Relaxed structures from a DFT study of an O vacancy near the interface of SiO2 on the polar faces of Al0.25Ga0.75N

They can include metastable forms and reference structures, such as a clean host or a free molecule. Learned potentials proposed many of the starting structures, and made any amorphous part.

A periodic cell (Al20Ga59H6N75O72Si33), relaxed in r2SCAN:
265
Lattice="11.4786 0 0 -0.4415 11.4701 0 0.8757 -0.6175 24.9292" pbc="T T T"
N 8.6 7.079 0.459
N 5.595 7.968 0.646
N 4.621 11.056 0.634
N 9.478 4.107 0.733
N 6.263 4.933 0.709
N 3.329 5.85 0.716
N 1.923 0.317 0.807
N 1.103 3.37 0.805
N 0.227 6.43 0.77
N 2.38 8.783 0.816
N 10.829 9.54 0.843
N 10.44 1.09 0.863
N 7.271 1.908 0.853
N 7.832 10.318 0.87
N 4.17 2.694 0.962
Ga 6.803 0.082 1.349
Ga 3.747 0.835 1.347
Ga 8.09 5.358 1.319
Ga 10.374 7.688 1.262
Ga 7.364 8.48 1.344
Ga 4.141 9.271 1.276
Al 0.675 1.608 1.396
Ga 9.079 2.332 1.408
Ga 2.851 4.046 1.363
Ga 11.242 4.681 1.37
Al 5.058 6.252 1.351
Ga 1.955 7.055 1.43
Al 1.137 9.998 1.383
Al 9.553 10.823 1.418
Ga 5.949 3.182 1.46
N 10.323 7.713 3.242
N 6.818 0.091 3.302
N 3.76 0.853 3.307
N 0.68 1.64 3.276
N 9.029 2.38 3.343
N 2.861 4.013 3.326
N 11.22 4.677 3.307
N 8.082 5.429 3.266
N 5.062 6.235 3.269
N 7.24 8.47 3.28
N 4.195 9.222 3.294
N 1.127 9.997 3.293
N 9.498 10.788 3.299
N 5.961 3.215 3.382
N 2.003 6.99 3.391
Ga 1.983 0.334 3.912
Ga 10.389 1.111 3.929
Ga 4.164 2.664 3.926
Ga 1.095 3.425 3.934
Ga 9.448 4.181 3.937
Al 6.354 4.977 3.928
Al 3.317 5.745 3.935
Ga 0.202 6.466 3.929
Ga 8.577 7.209 3.929
Al 5.492 7.989 3.901
Al 2.439 8.763 3.911
Ga 10.82 9.498 3.904
Ga 7.714 10.281 3.918
Ga 4.622 11.02 3.939
Ga 7.252 1.874 3.961
N 1.974 0.35 5.85
N 6.367 4.97 5.821
N 3.288 5.748 5.837
N 5.469 8.02 5.808
N 2.449 8.743 5.846
N 10.807 9.507 5.846
N 10.365 1.109 5.865
N 7.231 1.84 5.9
N 4.156 2.653 5.875
N 1.039 3.44 5.873
N 9.483 4.205 5.881
N 0.217 6.443 5.893
N 8.568 7.235 5.874
N 7.665 10.31 5.88
N 4.64 11.015 5.904
Al 1.971 6.98 6.431
Al 6.806 0.089 6.491
Ga 3.739 0.847 6.487
Ga 0.656 1.627 6.493
Ga 9.021 2.39 6.463
Ga 5.935 3.185 6.492
Ga 2.822 3.954 6.466
Al 11.224 4.686 6.47
Ga 8.12 5.452 6.532
Ga 5.058 6.243 6.525
Ga 10.343 7.739 6.493
Ga 7.223 8.506 6.515
Al 4.186 9.256 6.464
Ga 1.096 10.033 6.472
Ga 9.471 10.781 6.467
N 1.962 6.957 8.337
N 6.795 0.108 8.388
N 3.702 0.888 8.443
N 0.68 1.58 8.436
N 9.01 2.382 8.383
N 5.896 3.228 8.448
N 2.838 3.916 8.402
N 11.215 4.661 8.355
N 10.312 7.769 8.436
N 4.217 9.232 8.378
N 1.099 10.098 8.439
N 9.473 10.769 8.402
N 8.067 5.439 8.485
N 5.096 6.245 8.515
N 7.172 8.48 8.479
Al 4.146 2.676 8.948
Ga 2.414 8.76 8.919
Ga 10.341 1.103 8.992
Ga 7.238 1.909 9.028
Ga 9.448 4.162 9.036
Ga 3.307 5.683 9.04
Ga 0.152 6.457 8.959
Ga 7.692 10.283 9.013
Ga 4.59 11.044 9.032
Al 1.988 0.37 9.066
Ga 1.061 3.39 9.061
Al 6.348 4.95 9.149
Ga 8.549 7.237 9.121
Ga 10.814 9.538 9.095
Al 5.456 8.008 9.162
N 4.106 2.73 10.781
N 10.322 1.12 10.895
N 9.453 4.104 10.949
N 0.18 6.485 10.888
N 2.388 8.687 10.851
N 7.718 10.289 10.931
N 2.012 0.392 11.02
N 7.274 1.916 10.979
N 1.011 3.311 11.01
N 3.228 5.722 11.025
N 4.549 11.023 11.022
N 6.328 4.935 11.115
N 8.563 7.239 11.061
N 10.854 9.578 11.096
Al 1.903 6.956 11.184
N 5.367 8.079 11.152
Ga 6.812 0.111 11.516
Ga 3.825 1.006 11.519
Ga 9.457 10.83 11.549
Al 0.569 1.537 11.588
Al 9.037 2.369 11.568
Ga 5.838 3.082 11.579
Ga 11.216 4.675 11.551
Ga 1.206 10.047 11.6
Ga 2.773 3.895 11.659
Ga 8.174 5.406 11.673
Ga 7.241 8.534 11.688
Al 3.964 9.333 11.653
Ga 4.988 6.223 11.822
Ga 10.357 7.739 11.762
O 5.076 1.965 13.023
O 2.633 9.729 13.102
O 11.71 0.95 13.204
H 2.832 3.8 13.175
O 6.93 -0.082 13.287
O 9.302 2.125 13.262
O 11.349 5.155 13.292
H 10.551 7.856 13.278
O 8.65 5.249 13.401
O 7.535 8.898 13.459
O 4.945 6.115 13.657
O 9.076 11.03 13.751
Si 10.285 1.072 13.974
Si 7.491 10.394 14.034
Si 10.038 5.244 14.214
Si 5.174 2.273 14.631
O 3.2 7.718 14.724
Si 2.92 9.3 14.694
O 6.321 3.439 14.777
O 4.305 10.085 14.908
Si 4.083 6.373 14.997
O 3.679 2.683 15.097
O 10.108 4.004 15.243
O 2.953 5.215 15.212
O 10.024 6.556 15.206
O 10.592 1.453 15.513
O 6.872 10.443 15.54
O 5.611 1.031 15.552
O 1.108 3.233 15.667
Si 2.65 3.728 15.779
O 1.736 9.609 15.759
Si 5.339 10.924 15.827
O 7.679 5.583 15.918
Si 11.026 2.953 16.018
Si 7.06 4.067 16.088
Si 8.863 6.67 16.308
O 4.961 6.546 16.392
O 8.509 8.257 16.527
O 10.723 9.752 16.581
O 8.087 2.998 16.741
Si 0.765 9.4 17.065
O 5.872 4.237 17.183
O 2.973 3.741 17.339
Si 9.312 9.422 17.336
O 4.867 10.589 17.323
O 10.582 3.064 17.586
O 8.414 10.742 17.644
Si 5.491 5.716 17.722
O 0.753 7.866 17.655
O 9.371 6.196 17.776
Si 9.024 2.957 18.076
O 1.246 10.441 18.234
O 6.82 6.238 18.561
Si 2.973 4.581 18.697
O 1.649 5.52 18.774
O 4.275 5.555 18.771
O 9.751 8.94 18.828
Si 5.26 -0.378 18.852
O 8.855 1.584 18.889
Si 8.335 0.069 18.977
O 4.321 0.946 18.987
Si 8.349 5.757 18.954
Si 1.211 7.064 19.012
O 8.519 4.145 19.073
O 6.757 0.084 19.196
O 2.528 7.872 19.451
O 4.348 9.813 19.735
O 3.069 3.399 19.782
Si 1.107 10.975 19.78
O 1.986 1.045 19.999
Si 3.409 1.835 20.012
O 11.522 6.992 20.17
Si 9.797 9.838 20.188
O 11.048 10.844 20.228
O 8.872 6.42 20.337
O 8.494 10.773 20.278
Si 3.161 8.965 20.456
O 1.995 10.055 20.767
Si 10.154 7.145 21.024
O 9.854 8.703 21.317
O 4.24 1.919 21.388
O 3.579 8.131 21.756
O 5.814 -0.066 22.183
Si 5.144 1.336 22.567
O 10.221 6.531 22.559
O 6.175 2.428 23.232
O 5.373 5.188 23.158
O 5.728 8.512 23.23
O 1.573 0.247 23.31
O 7.554 6.167 23.325
O 1.499 7.473 23.323
Si 3.076 7.977 23.335
O 10.351 1.927 23.378
O 11.597 4.32 23.353
O 2.761 4.754 23.376
O 9.03 4.336 23.505
O 10.162 10.284 23.526
O 8.287 8.345 23.632
O 3.015 9.69 23.585
Ga 5.804 10.342 23.567
O 8.012 -0.578 23.67
O 4.061 0.852 23.731
Ga 6.728 4.129 23.725
Ga 1.239 5.701 23.726
Si 9.165 6.03 23.661
Ga 11.336 0.45 23.818
Si 4.003 5.668 23.834
Si 10.4 3.437 23.883
Si 6.839 7.573 23.855
Si 2.922 -0.3 23.962
Si 8.72 9.861 24.029
H 2.018 2.83 24.712
H 11.725 8.926 24.744
H 8.122 1.252 24.759
H 5.101 2.088 24.876

A periodic cell (Al20Ga59H6N75O72Si33, charge +1, net moment 1 μB), relaxed in r2SCAN:
265
Lattice="11.4786 0 0 -0.4415 11.4701 0 0.8757 -0.6175 24.9292" pbc="T T T"
N 2.317 8.821 0.371
N 8.576 7.09 0.456
N 5.573 7.953 0.598
N 4.616 11.06 0.568
N 9.468 4.13 0.726
N 6.293 4.908 0.696
N 3.311 5.742 0.703
N 0.198 6.446 0.713
N 1.899 0.425 0.845
N 7.257 1.899 0.845
N 10.784 9.57 0.831
N 7.818 10.317 0.844
N 10.387 1.109 0.895
N 1.059 3.384 0.866
N 4.179 2.681 0.975
Ga 4.135 9.267 1.135
Ga 10.35 7.711 1.249
Ga 6.797 0.078 1.339
Ga 3.756 0.839 1.341
Ga 8.087 5.371 1.333
Al 5.058 6.212 1.295
Ga 1.953 7.043 1.252
Ga 7.343 8.485 1.336
Al 1.09 10.065 1.274
Ga 9.043 2.359 1.43
Ga 2.824 3.961 1.433
Ga 11.218 4.707 1.378
Al 9.515 10.845 1.441
Al 0.603 1.645 1.462
Ga 5.95 3.173 1.473
N 5.047 6.223 3.216
N 2.003 7.015 3.239
N 10.308 7.718 3.214
N 4.147 9.208 3.162
N 1.138 9.981 3.182
N 6.801 0.084 3.282
N 3.752 0.847 3.291
N 0.647 1.638 3.318
N 11.205 4.691 3.304
N 8.07 5.436 3.266
N 7.217 8.472 3.258
N 9.479 10.791 3.306
N 9.006 2.394 3.355
N 5.947 3.212 3.384
N 2.84 3.994 3.358
Al 5.461 7.982 3.845
Ga 1.974 0.324 3.888
Ga 4.158 2.653 3.944
Al 6.338 4.978 3.922
Al 3.3 5.753 3.888
Ga 0.205 6.484 3.89
Ga 8.561 7.216 3.923
Al 2.423 8.757 3.866
Ga 10.819 9.5 3.871
Ga 7.695 10.277 3.921
Ga 4.602 11.003 3.906
Ga 10.355 1.113 3.953
Ga 7.232 1.871 3.969
Ga 1.067 3.428 3.959
Ga 9.433 4.193 3.951
N 1.963 0.338 5.823
N 6.35 4.974 5.81
N 3.266 5.758 5.792
N 5.446 8.025 5.757
N 2.437 8.739 5.792
N 10.806 9.51 5.811
N 10.347 1.109 5.875
N 7.216 1.836 5.898
N 4.145 2.648 5.877
N 1.024 3.441 5.882
N 9.471 4.209 5.883
N 0.217 6.45 5.853
N 8.557 7.241 5.859
N 7.652 10.308 5.869
N 4.627 11.002 5.868
Al 1.961 6.983 6.419
Al 4.171 9.251 6.448
Al 6.79 0.084 6.486
Ga 3.728 0.837 6.478
Ga 0.646 1.62 6.489
Ga 9.005 2.392 6.472
Ga 5.924 3.187 6.495
Ga 2.812 3.961 6.457
Al 11.214 4.695 6.467
Ga 8.104 5.458 6.53
Ga 5.037 6.249 6.504
Ga 10.338 7.742 6.476
Ga 7.202 8.504 6.501
Ga 1.089 10.028 6.462
Ga 9.461 10.775 6.462
N 11.208 4.667 8.347
N 1.955 6.96 8.317
N 6.784 0.104 8.378
N 3.696 0.883 8.429
N 0.675 1.575 8.426
N 9 2.381 8.385
N 5.889 3.226 8.444
N 2.834 3.918 8.39
N 10.306 7.769 8.416
N 4.204 9.228 8.359
N 1.094 10.092 8.424
N 9.465 10.763 8.392
N 8.058 5.44 8.476
N 5.084 6.245 8.494
N 7.159 8.479 8.461
Al 4.139 2.673 8.945
Ga 2.407 8.756 8.922
Ga 10.333 1.099 8.988
Ga 7.229 1.905 9.033
Ga 9.441 4.163 9.034
Ga 3.297 5.685 9.037
Ga 0.147 6.461 8.956
Ga 7.682 10.28 9.011
Ga 4.582 11.04 9.032
Al 1.983 0.367 9.062
Ga 1.055 3.39 9.052
Al 6.34 4.95 9.143
Ga 8.54 7.238 9.114
Ga 10.806 9.536 9.091
Al 5.445 8.007 9.155
N 4.104 2.724 10.78
N 10.318 1.116 10.888
N 9.45 4.102 10.943
N 0.177 6.485 10.881
N 2.382 8.684 10.854
N 7.713 10.286 10.927
N 2.012 0.388 11.012
N 7.27 1.911 10.98
N 1.009 3.307 10.997
N 3.223 5.72 11.019
N 4.548 11.019 11.017
N 6.327 4.931 11.105
N 8.557 7.24 11.052
N 5.362 8.076 11.143
N 10.85 9.575 11.088
Al 1.897 6.953 11.2
Ga 6.809 0.107 11.526
Ga 3.826 1.002 11.526
Ga 11.214 4.671 11.542
Al 0.566 1.534 11.58
Al 9.036 2.365 11.566
Ga 5.835 3.078 11.583
Ga 1.202 10.048 11.594
Ga 9.452 10.827 11.552
Ga 2.769 3.89 11.656
Ga 8.173 5.405 11.672
Ga 7.236 8.534 11.692
Al 3.963 9.331 11.659
Ga 4.988 6.217 11.813
Ga 10.351 7.737 11.757
O 5.073 1.951 13.029
O 2.67 9.732 13.109
O 11.712 0.937 13.193
H 2.826 3.794 13.174
O 6.93 -0.084 13.297
O 9.309 2.121 13.258
O 11.368 5.143 13.283
H 10.547 7.853 13.272
O 8.67 5.251 13.396
O 7.526 8.898 13.463
O 4.966 6.082 13.644
O 9.078 11.024 13.747
Si 10.291 1.066 13.97
Si 7.491 10.392 14.047
Si 10.06 5.233 14.208
Si 5.186 2.247 14.644
O 3.221 7.695 14.688
Si 2.961 9.28 14.696
O 6.348 3.403 14.781
O 4.35 10.042 14.943
Si 4.11 6.358 14.983
O 3.698 2.677 15.114
O 10.125 3.991 15.238
O 2.981 5.207 15.226
O 10.06 6.543 15.203
O 10.608 1.443 15.508
O 5.598 1.004 15.58
O 6.897 10.451 15.565
O 1.127 3.226 15.673
Si 2.667 3.721 15.791
O 1.799 9.587 15.786
O 7.717 5.566 15.92
Si 5.356 10.901 15.871
Si 11.044 2.941 16.016
Si 7.088 4.05 16.083
Si 8.903 6.653 16.309
O 5.004 6.555 16.367
O 8.563 8.245 16.539
O 10.811 9.691 16.64
O 8.107 2.983 16.751
Si 0.867 9.41 17.117
O 5.896 4.239 17.172
O 2.977 3.74 17.357
Si 9.379 9.389 17.362
O 4.885 10.55 17.374
O 10.602 3.047 17.587
Si 5.538 5.728 17.696
O 8.495 10.722 17.665
O 9.418 6.181 17.777
O 0.955 7.925 17.812
Si 9.046 2.947 18.082
O 1.336 10.517 18.232
O 6.865 6.242 18.544
Si 3.04 4.588 18.706
O 4.323 5.583 18.747
O 1.72 5.522 18.849
Si 5.309 -0.446 18.916
O 8.864 1.575 18.898
Si 8.387 5.752 18.95
O 9.798 8.905 18.863
Si 8.39 0.046 18.989
O 4.377 0.881 19.082
O 8.551 4.14 19.083
O 6.814 0.006 19.226
Si 1.315 7.057 19.152
Si 1.6 -0.434 19.771
O 3.193 3.412 19.794
O 2.604 7.774 19.807
O 4.407 9.749 19.838
O 2.026 1.104 20.03
Si 3.477 1.846 20.044
O 11.559 6.958 20.23
Si 9.857 9.833 20.2
O 11.103 10.848 20.214
O 8.896 6.428 20.339
O 8.56 10.772 20.3
Si 3.197 9.015 20.642
O 2.04 10.136 20.783
Si 10.176 7.143 21.033
O 9.915 8.707 21.348
O 4.297 1.965 21.437
O 5.781 -0.125 22.139
O 3.502 8.419 22.14
Si 5.209 1.308 22.565
O 10.236 6.509 22.57
O 6.336 2.282 23.247
O 5.434 4.911 23.157
O 2.854 5.424 23.161
O 5.793 8.528 23.18
O 7.527 6.171 23.284
O 10.201 1.96 23.384
O 11.663 4.259 23.353
O 1.252 7.57 23.36
O 1.509 0.891 23.493
O 9.028 4.369 23.485
Si 2.608 8.417 23.5
Ga 5.897 10.345 23.512
O 10.234 10.315 23.543
O 8.354 8.317 23.625
O 2.176 9.979 23.569
O 7.647 10.883 23.593
O 4.109 0.844 23.732
Ga 6.912 3.999 23.701
Ga 1.152 5.769 23.68
Si 9.134 6.083 23.656
Si 6.867 7.581 23.822
Ga 11.247 0.547 23.853
Si 10.392 3.459 23.88
Si 4.035 4.655 23.883
Si 2.745 0.036 24.024
Si 8.779 9.851 24.004
H 8.116 1.267 24.75
H 11.608 8.982 24.735
H 1.955 2.742 24.771
H 5.08 2.105 24.89

A periodic cell (Al20Ga59H6N75O72Si33), relaxed in r2SCAN:
265
Lattice="11.4786 0 0 -0.4415 11.4701 0 0.8757 -0.6175 24.9292" pbc="T T T"
N 2.283 8.828 0.418
N 8.571 7.232 0.505
N 4.623 11.029 0.566
N 9.428 4.182 0.689
N 6.264 4.954 0.722
N 5.45 7.881 0.654
N 7.244 1.918 0.821
N 3.265 5.748 0.827
N 0.144 6.492 0.756
N 7.808 10.342 0.827
N 1.908 0.441 0.868
N 10.393 1.151 0.926
N 1.037 3.407 0.883
N 10.784 9.619 0.868
N 4.17 2.711 0.996
Ga 4.094 9.26 1.171
Ga 6.795 0.093 1.314
Ga 3.776 0.856 1.321
Ga 8.072 5.447 1.256
Ga 1.922 7.046 1.274
Ga 10.331 7.774 1.306
Ga 7.234 8.529 1.3
Al 1.088 10.089 1.299
Ga 9.034 2.414 1.397
Ga 11.177 4.731 1.352
Al 4.99 6.177 1.399
Al 9.503 10.883 1.445
Al 0.611 1.67 1.476
Ga 5.946 3.205 1.46
Ga 2.798 3.986 1.455
N 8.052 5.473 3.238
N 7.17 8.502 3.246
N 4.121 9.222 3.198
N 1.124 10.005 3.212
N 6.787 0.105 3.272
N 3.75 0.862 3.29
N 0.64 1.655 3.336
N 8.989 2.422 3.341
N 11.185 4.71 3.302
N 5.026 6.226 3.297
N 1.971 7.034 3.291
N 10.287 7.754 3.261
N 9.457 10.815 3.316
N 5.939 3.23 3.384
N 2.819 3.999 3.396
Ga 1.972 0.347 3.888
Ga 10.336 1.143 3.938
Ga 4.149 2.67 3.939
Ga 9.408 4.227 3.927
Al 6.338 4.991 3.926
Al 3.267 5.762 3.91
Ga 0.179 6.5 3.899
Ga 8.524 7.245 3.906
Al 5.436 7.996 3.865
Al 2.398 8.771 3.89
Ga 10.802 9.533 3.885
Ga 7.671 10.294 3.909
Ga 4.592 11.019 3.903
Ga 7.222 1.889 3.954
Ga 1.043 3.449 3.962
N 1.955 0.356 5.832
N 6.344 4.983 5.821
N 3.247 5.769 5.821
N 5.43 8.039 5.779
N 2.421 8.755 5.821
N 10.791 9.532 5.829
N 10.331 1.127 5.872
N 7.205 1.848 5.894
N 4.138 2.66 5.885
N 1.006 3.456 5.894
N 9.453 4.227 5.876
N 0.195 6.464 5.873
N 8.534 7.26 5.857
N 7.636 10.322 5.869
N 4.617 11.015 5.876
Al 1.941 6.995 6.427
Al 6.779 0.098 6.48
Ga 3.72 0.852 6.476
Ga 0.631 1.635 6.481
Ga 8.992 2.411 6.459
Ga 5.915 3.197 6.492
Ga 2.798 3.969 6.455
Al 11.195 4.708 6.465
Ga 8.094 5.475 6.525
Ga 5.025 6.257 6.502
Ga 10.317 7.758 6.468
Ga 7.187 8.52 6.501
Al 4.158 9.266 6.454
Ga 1.075 10.048 6.465
Ga 9.442 10.796 6.454
N 1.942 6.968 8.332
N 6.774 0.115 8.379
N 3.688 0.893 8.435
N 0.664 1.584 8.426
N 8.989 2.393 8.38
N 5.881 3.234 8.448
N 2.825 3.924 8.396
N 11.195 4.675 8.351
N 10.29 7.78 8.417
N 4.195 9.239 8.368
N 1.081 10.105 8.431
N 9.45 10.777 8.392
N 8.049 5.452 8.479
N 5.076 6.253 8.501
N 7.147 8.489 8.468
Al 4.131 2.682 8.945
Ga 0.13 6.471 8.95
Ga 2.396 8.767 8.916
Ga 10.322 1.111 8.98
Ga 7.221 1.914 9.028
Ga 1.046 3.399 9.044
Ga 9.429 4.172 9.028
Ga 3.29 5.691 9.033
Ga 7.67 10.29 9.007
Ga 4.575 11.049 9.03
Al 1.974 0.379 9.055
Al 6.333 4.958 9.14
Ga 8.529 7.247 9.113
Ga 10.791 9.546 9.079
Al 5.436 8.013 9.155
N 4.099 2.73 10.783
N 2.374 8.691 10.85
N 10.312 1.123 10.885
N 9.444 4.105 10.94
N 0.166 6.491 10.878
N 7.704 10.292 10.927
N 2.006 0.394 11.01
N 7.267 1.915 10.981
N 1.005 3.311 10.992
N 3.217 5.725 11.023
N 4.544 11.023 11.018
N 6.325 4.934 11.106
N 8.55 7.243 11.056
N 5.355 8.077 11.149
N 10.838 9.58 11.082
Al 1.889 6.958 11.182
Ga 6.803 0.113 11.529
Ga 3.822 1.004 11.519
Ga 11.21 4.675 11.53
Ga 9.444 10.833 11.539
Al 0.561 1.541 11.572
Al 9.031 2.37 11.566
Ga 5.832 3.081 11.58
Ga 1.19 10.051 11.567
Ga 2.762 3.895 11.656
Ga 8.171 5.407 11.671
Ga 7.229 8.538 11.689
Al 3.957 9.334 11.659
Ga 4.984 6.216 11.813
Ga 10.344 7.742 11.754
O 5.085 1.939 13.026
O 2.703 9.713 13.108
O 11.713 0.946 13.187
H 2.817 3.793 13.175
O 6.936 -0.081 13.301
O 9.308 2.122 13.259
O 11.382 5.127 13.276
H 10.546 7.855 13.269
O 8.684 5.232 13.392
O 7.528 8.899 13.46
O 4.983 6.048 13.646
O 9.083 11.025 13.748
Si 10.294 1.067 13.966
Si 7.497 10.393 14.046
Si 10.075 5.217 14.201
Si 5.201 2.222 14.641
O 3.249 7.667 14.687
Si 2.986 9.252 14.688
O 6.37 3.37 14.785
Si 4.135 6.332 14.989
O 4.371 10.011 14.956
O 3.711 2.657 15.099
O 10.151 3.984 15.241
O 3.004 5.186 15.25
O 10.074 6.531 15.188
O 10.62 1.435 15.504
O 5.596 0.979 15.586
O 6.911 10.445 15.566
O 1.149 3.212 15.692
Si 2.693 3.695 15.802
O 1.807 9.55 15.758
O 7.738 5.538 15.91
Si 5.368 10.878 15.884
Si 11.062 2.928 16.022
Si 7.116 4.02 16.083
Si 8.92 6.632 16.297
O 5.036 6.531 16.369
O 8.57 8.222 16.52
O 10.827 9.66 16.617
O 8.135 2.955 16.751
Si 0.884 9.375 17.095
O 5.929 4.214 17.173
Si 9.392 9.365 17.341
O 3.033 3.688 17.362
O 4.905 10.514 17.385
O 10.622 3.024 17.592
Si 5.578 5.706 17.697
O 8.517 10.702 17.652
O 9.448 6.155 17.756
O 0.975 7.891 17.792
Si 9.067 2.919 18.091
O 1.377 10.484 18.191
O 6.905 6.225 18.538
Si 3.09 4.549 18.704
O 1.776 5.492 18.805
O 4.37 5.55 18.753
O 9.812 8.865 18.83
Si 5.325 -0.463 18.926
O 8.881 1.544 18.9
Si 8.431 5.738 18.947
Si 8.412 0.011 18.99
O 4.41 0.877 19.049
O 8.579 4.124 19.077
Si 1.357 7.02 19.129
O 6.835 -0.028 19.226
Si 1.612 -0.454 19.725
O 3.242 3.388 19.806
O 2.639 7.755 19.777
O 4.4 9.759 19.872
O 2.049 1.08 19.971
Si 3.503 1.81 20.039
O 11.097 10.871 20.103
O 11.615 6.87 20.208
Si 9.897 9.805 20.16
O 8.947 6.434 20.316
O 8.576 10.709 20.286
Si 3.185 8.995 20.654
O 2.001 10.094 20.759
Si 10.246 7.105 21.026
O 10.068 8.69 21.294
O 4.285 1.857 21.438
O 3.478 8.382 22.14
O 5.869 -0.089 22.228
Si 5.238 1.338 22.61
O 10.257 6.485 22.565
O 6.27 2.476 23.184
O 5.882 8.398 23.184
O 10.311 1.965 23.36
O 8.895 4.126 23.353
O 11.638 4.315 23.362
O 2.902 5.865 23.419
O 7.654 6.242 23.358
O 1.124 7.677 23.395
O 1.602 0.901 23.488
O 5.459 5.569 23.479
Si 2.583 8.363 23.523
O 8.755 8.361 23.53
Ga 5.951 10.224 23.506
O 7.682 10.806 23.535
O 2.283 9.973 23.583
O 10.325 10.41 23.569
Ga 7.087 4.077 23.701
Ga 1.084 5.846 23.712
Si 9.145 6.818 23.695
O 4.175 0.843 23.791
Si 10.312 3.502 23.801
Si 6.257 7.001 23.821
Ga 11.345 0.616 23.881
Si 3.984 4.721 23.893
Si 2.807 0.028 24.044
Si 8.882 9.883 23.988
H 8.114 1.3 24.725
H 1.974 2.773 24.788
H 11.628 9.003 24.769
H 5.033 2.199 24.914
